* AsGa, complex formed by C incorporated on the As sublattice and a vacancy on the As sublattice (C_{As}–V_{As}), charge 0, C1 symmetry: RPBE at r²SCAN's lattice mean C–Ga distance over 3 neighbors of the defect C atom in a 64-site cell with one k-point 2.031 angstrom